DFT results

At the DFT-PBEsol level, MgCd2Zn2CoO6 in Cm, no. 8 (remark: doubtful: it includes the strain energy of another functional's geometry) shows a mixing energy relative to MgCd2Zn3O6 and MgCd2Co3O6 in the Cm structure of 3.232 meV per atom.